Simulation summary

[HLE17] monoclinic SeOCl2 (No. 11): strong-absorption edge at α = 10 × 10⁴ cm⁻¹ = 3.582 eV, reflectivity at 589 nm = 12.57 %, refractive index at 589 nm = 2.098, Im(ñ) at 589 nm = 0.000, refractive index at 193 nm = 1.534, Im(ñ) at 193 nm = 0.287